First-principles data

Calculations on an O atom (bonded to 1 In and 2 Ga; 3.66 Å from the defect) at interstitial H (charge -1; as a hydroxyl; nearest metals Zn at 2.4 Å, In at 2.7 Å, Zn at 2.8 Å, In at 2.9 Å and In at 2.9 Å) in amorphous InGaZnO4 with a low mass density of 5.24 g cm⁻³ with LAK on r2SCAN geometries (remark: such values missed their lab check; a learned potential made the glass; it may ionize in a larger cell; metals trap two of the electrons, and in HSE06 such forms are almost never as stable as charge +1) yield a C_Q (e²qQ/h) of ¹⁷O of 5.51 MHz. Calculations on a free-standing (-101) film of 8 cation layers cut from monoclinic (P21/c) Hf0.5Zr0.5O2 (Hf and Zr in alternate planes, in-plane lattice relaxed, with areas as cut, bare) with one-shot HSE06 on r2SCAN+rVV10 orbitals and geometries (remark: not checked against measurements) yield a surface energy σ (mean of both faces) of 1.38 J/m² and a ΔE vs. bulk monoclinic (P21/c) of 376.3 meV per cation.